MoNi3 (space group Pmmn), averaged over orientations, single crystal with fully diffuse surfaces, with the a axis shorter than b; PBEsol + a Boltzmann size-effect model (remark: not checked against measurements; its bulk resistivity comes from a calculation that missed its lab check); 295 K resistivity of a square nanowire, 5 nm × 5 nm cross-section 79.0 μΩ cm; 295 K resistivity of a square nanowire, 10 nm × 10 nm cross-section 57.0 μΩ cm; 295 K resistivity of a square nanowire, 20 nm × 20 nm cross-section 46.3 μΩ cm; 295 K resistivity of a square nanowire, 50 nm × 50 nm cross-section 40.2 μΩ cm
Li2MgIn (space group Fm-3m), (111)-oriented single crystal, current in the (111) plane at 90° to [10-1], completely diffuse boundary scattering at the surfaces; r2SCAN + a Boltzmann size-effect model (remark: not checked against measurements; its bulk resistivity comes from a calculation that missed its lab check); 295 K resistivity of a square nanowire, 5 nm × 5 nm cross-section 32.5 μΩ cm; 295 K resistivity of a square nanowire, 10 nm × 10 nm cross-section 20.5 μΩ cm; 295 K resistivity of a square nanowire, 20 nm × 20 nm cross-section 14.4 μΩ cm
MgPd5P (space group P4/mmm), averaged over orientations, single crystal with fully diffuse surfaces; RPBE + a Boltzmann size-effect model (remark: not checked against measurements; its bulk resistivity comes from a calculation that missed its lab check); 295 K resistivity of a square nanowire, 5 nm × 5 nm cross-section 53.7 μΩ cm; 295 K resistivity of a square nanowire, 10 nm × 10 nm cross-section 33.1 μΩ cm; 295 K resistivity of a square nanowire, 20 nm × 20 nm cross-section 22.6 μΩ cm; 295 K resistivity of a square nanowire, 50 nm × 50 nm cross-section 16.3 μΩ cm
delta-Pd2Al3 (space group P-3m1), (11-20) top surface, current along [0001], single crystal with fully diffuse surfaces; r2SCAN + a Boltzmann size-effect model (remark: not checked against measurements; its bulk resistivity comes from a calculation that missed its lab check); 295 K resistivity of a square nanowire, 5 nm × 5 nm cross-section 30.4 μΩ cm; 295 K resistivity of a square nanowire, 10 nm × 10 nm cross-section 20.6 μΩ cm; 295 K resistivity of a square nanowire, 20 nm × 20 nm cross-section 14.7 μΩ cm
C54 titanium disilicide, upper face (100), I parallel to the (100) plane and ⊥ [011], single grain, diffuse surfaces (p = 0), lattice axes ordered a < b < c; r2SCAN + a Boltzmann size-effect model (remark: not checked against measurements; its bulk resistivity comes from a calculation that missed its lab check); 295 K resistivity of a square nanowire, 5 nm × 5 nm cross-section 43.3 μΩ cm; 295 K resistivity of a square nanowire, 10 nm × 10 nm cross-section 27.2 μΩ cm; 295 K resistivity of a square nanowire, 20 nm × 20 nm cross-section 19.0 μΩ cm
Y2Rh3Ge (space group R-3m), (10-10) surface orientation, [-12-10] transport direction, no grain boundaries, purely diffuse surface scattering; r2SCAN + a Boltzmann size-effect model (remark: not checked against measurements; its bulk resistivity comes from a calculation that missed its lab check); 295 K resistivity of a square nanowire, 5 nm × 5 nm cross-section 86.6 μΩ cm; 295 K resistivity of a square nanowire, 10 nm × 10 nm cross-section 62.1 μΩ cm; 295 K resistivity of a square nanowire, 20 nm × 20 nm cross-section 50.2 μΩ cm
Ta2AlC MAX phase (space group P63/mmc), (0001) top surface, current along [11-20], single crystal with fully diffuse surfaces; r2SCAN + a Boltzmann size-effect model (remark: not checked against measurements; its bulk resistivity comes from a calculation that missed its lab check); 295 K resistivity of a square nanowire, 5 nm × 5 nm cross-section 22.8 μΩ cm; 295 K resistivity of a square nanowire, 10 nm × 10 nm cross-section 16.4 μΩ cm; 295 K resistivity of a square nanowire, 20 nm × 20 nm cross-section 13.0 μΩ cm
Al2CuMg (space group Cmcm), (110) top surface, current in that plane and perpendicular to [1-10], single crystal with fully diffuse surfaces; r2SCAN + a Boltzmann size-effect model (remark: not checked against measurements; its bulk resistivity comes from a calculation that missed its lab check); 295 K resistivity of a square nanowire, 5 nm × 5 nm cross-section 20.3 μΩ cm; 295 K resistivity of a square nanowire, 10 nm × 10 nm cross-section 13.0 μΩ cm; 295 K resistivity of a square nanowire, 20 nm × 20 nm cross-section 9.18 μΩ cm
beta-LiPb (space group Pm-3m), averaged over orientations, single crystal with fully diffuse surfaces; PBEsol + a Boltzmann size-effect model (remark: not checked against measurements; its bulk resistivity comes from a calculation that missed its lab check; the phonons aren't converged; the lattice has imaginary phonons at 295 K in one or more functionals); 295 K resistivity of a square nanowire, 5 nm × 5 nm cross-section 30.6 μΩ cm; 295 K resistivity of a square nanowire, 10 nm × 10 nm cross-section 21.2 μΩ cm; 295 K resistivity of a square nanowire, 20 nm × 20 nm cross-section 16.6 μΩ cm; 295 K resistivity of a square nanowire, 50 nm × 50 nm cross-section 14.1 μΩ cm
B27-titanium monoboride, (010)-oriented single crystal, current in the (010) plane at 90° to [001], completely diffuse boundary scattering at the surfaces; r2SCAN + a Boltzmann size-effect model (remark: not checked against measurements; its bulk resistivity comes from a calculation that missed its lab check); 295 K resistivity of a square nanowire, 5 nm × 5 nm cross-section 68.6 μΩ cm; 295 K resistivity of a square nanowire, 10 nm × 10 nm cross-section 46.5 μΩ cm; 295 K resistivity of a square nanowire, 20 nm × 20 nm cross-section 35.6 μΩ cm
half-Heusler MgNiBi (space group F-43m), (111) surface orientation, [10-1] transport direction, no grain boundaries, purely diffuse surface scattering; r2SCAN + a Boltzmann size-effect model (remark: not checked against measurements; its bulk resistivity comes from a calculation that missed its lab check); 295 K resistivity of a square nanowire, 5 nm × 5 nm cross-section 34.1 μΩ cm; 295 K resistivity of a square nanowire, 10 nm × 10 nm cross-section 21.7 μΩ cm; 295 K resistivity of a square nanowire, 20 nm × 20 nm cross-section 15.5 μΩ cm
Al2Ti (space group Cmmm), averaged over crystallographic orientations, no grain boundaries, Fuchs-Sondheimer p = 0, b > a; PBEsol + a Boltzmann size-effect model (remark: not checked against measurements; its bulk resistivity comes from a calculation that missed its lab check); 295 K resistivity of a square nanowire, 5 nm × 5 nm cross-section 57.6 μΩ cm; 295 K resistivity of a square nanowire, 10 nm × 10 nm cross-section 38.0 μΩ cm; 295 K resistivity of a square nanowire, 20 nm × 20 nm cross-section 28.0 μΩ cm; 295 K resistivity of a square nanowire, 50 nm × 50 nm cross-section 22.2 μΩ cm